a free-standing HfO<sub>2</sub> slab (parent phase: monoclinic P21/c, orientation: (-111), cation layers: 5) (with 3 HCl taken up on each face per 44 Å² cell) was studied in one-shot HSE06 on r²SCAN+rVV10 orbitals and geometries (remark: not checked against measurements; sensitive to the arrangement of H; the k-mesh can miss a band edge), where its ionisation energy (mean of both faces) equals 8.74 eV, its electron affinity (mean of both faces) equals 3.67 eV and its calculated band gap (counting any surface states) equals 5.08 eV. a free-standing (010) slab of polar orthorhombic (Pca21) ZrO<sub>2</sub> with 8 cation layers (polar axis c, bare) was studied in HSE06 on r²SCAN+rVV10 geometries (remark: not checked against measurements; the k-mesh can miss a band edge), where its ionisation energy (mean of both faces) equals 8.10 eV, its electron affinity (mean of both faces) equals 2.92 eV and its calculated band gap (counting any surface states) equals 5.17 eV.